Simulation summary

At the DFT (r2SCAN) level, Zr3Pd4Bi2Sb2 (I-42m) shows a VB1–VB2 splitting of 0.46 eV.
At the DFT (r2SCAN) level, Ra3Bi2O6 (I4/mmm) shows a V/N of 20.3 Å^3/atom.
According to DFT (r2SCAN), BiSb3O9 (P2_1/m, no. 11) has a bulk modulus of 141 GPa.
At the DFT (r2SCAN) level, AgCuF3 (Imma, no. 74) shows a Cu local moment of 0.77 μ_B.
According to DFT (r2SCAN), BaAg (Cmcm) has a barium 5d density of states at the Fermi energy per eV per barium atom of 0.98 and a silver 4d density of states at the Fermi energy per eV per silver atom of 0.028.
At the r2SCAN+rVV10 level, BaCu (P6_3/mmc, no. 194) shows an average Bader charge of Ba of 0.74 e and an average Bader charge of Cu of -0.74 e.
At the DFT (r2SCAN) level, MgRh4Ge6 (I-42m, no. 121) shows a free-carrier plasma frequency of 2.98 eV, a root mean square (RMS) electron velocity on the Fermi surface of 6.59 ×10⁵ m/s, a ρ_0 × λ of 37.5 ×10⁻¹⁶ Ω m², an ω_p,min of 1.79 eV, a highest plasma frequency ω_p in any direction of 3.42 eV and a figure of merit ρλ along the optimal transport axis of 28.6 ×10⁻¹⁶ Ω m².
At the r2SCAN+rVV10 level, Fr2AgPuBr6 (Fm-3m, no. 225) shows a nearest-neighbour Ag–Br distance of 2.81 Å, a nearest-neighbour Pu–Br distance of 2.85 Å and a nearest-neighbour Fr–Br distance of 4.00 Å.
At the DFT (r2SCAN) level, Zr3RhPd2 (Cmmm) shows a wavelength at the reflectance minimum of 420 nm and a minimum reflectance of the dip of 33 %.
At the DFT (r2SCAN) level, the 193Ir Mössbauer spectrum of Rh3Ir3Pt (R-3) shows an Ir IS vs. Ir metal of 0.24 mm/s.
According to DFT (r2SCAN), TaMo5 (Cmmm, no. 65) has an average interband ε₂ between 800 and 2500 nm of 29.
According to r2SCAN shifted to the HSE06 gap, K2PbSnO4 (Pmn2_1, no. 31) has a refractive index at 589 nm for light polarized along a of 2.06, an index of refraction along b at a wavelength of 589 nm of 1.90 and a refractive index n in the crystallographic c direction at λ = 589 nm of 1.89.
At the r2SCAN+U+rVV10 level, Cs3MoBr6 (P2_1/c, no. 14) shows a ΔE_hull of 43 meV/atom and a crystallographic density D_x of 4.08 g/cc.
At the DFT (r2SCAN) level, NaMnSb (P4/nmm, no. 129) shows a Mn 3d orbital occupancy per atom of 5.5, a mean energy of the filled manganese 3d states measured from the valence band edge of -3.18 eV, a Sb 5s orbital occupancy per atom of 1.7, a mean energy of the filled antimony 5s states measured from the valence band edge of -9.16 eV, a Sb 5p orbital occupancy per atom of 4.5 and a mean energy of the filled antimony 5p states measured from the valence band edge of -2.18 eV.
At the DFT (r2SCAN) level, Sc2MgC (P6_3/mmc, no. 194) shows a small-sphere absorption in water over the 400–700 nm range of 27 μm²/μm³ and a small-sphere absorption in water over the 700–1350 nm range of 7.7 μm²/μm³.
At the DFT (r2SCAN) level, Mg5Rh2Au (Pbam, no. 55) shows an unscreened Drude plasma energy of 4.19 eV, a minimum principal-axis bare plasma energy ħω_p,min of 4.00 eV, an energy of the lowest-lying plasmon of 12.94 eV, a −ε_1/ε_2 at 633 nm of 0.21, a solar energy absorption of an opaque layer of 36 % and a light transmittance τ_v of a 10 nm layer of 29 %.